Calculated properties

At the r²SCAN level, orthorhombic AuAl (Pnma, orthorhombic) shows a volume of 17.3 Å^3/atom.
At the r²SCAN level, tetragonal KLaO2 (I41/amd, tetragonal) shows a calculated density of 4.82 g/cm³, an energy above the convex hull of competing phases of 80 meV atom⁻¹ and an atomisation energy per atom of 5.40 eV per atom. As measured, KLaO2 (α-NaFeO2 type, R-3m) has a density of 4.68 g/cm³ (powder, directly measured, not X-ray density).
According to PBE+U, cubic CaLa3Co4O12 (Im-3, cubic) has a maximum atomic magnetic moment μ_max of 1.80 μ_B, a magnetic polarization J of 0.35 T, an abs(P(E_F)) of 100 % and an E(lowest non-FM order) − E(FM) of 5 meV per magnetic atom.
At the r2SCAN+U level, MgNiRe2O6 (R3) shows a volume of 10.6 Å^3/atom.